1. amorphous HfO2 with 6.7 OH per nm², reaction O-H* + HfCl4 → O-HfCl3* + HCl at a full inhibitor layer of 1,2-ethanedithiol (bound by ethanedithiol + OH* → C2H5S2* + H2O; 3.3 per nm²), less one molecule per cell,, 1.19 nm² cell: optB88-vdW//r²SCAN+rVV10 (remark: not checked against measurements; an unconfirmed saddle; one patch of a glass that a learned potential made) apparent barrier (transition state vs. separated reactants) -0.43 eV, reaction barrier from the adsorbed state 0.90 eV, E_TS(inhibited) − E_TS(uninhibited), each at its best site 1.07 eV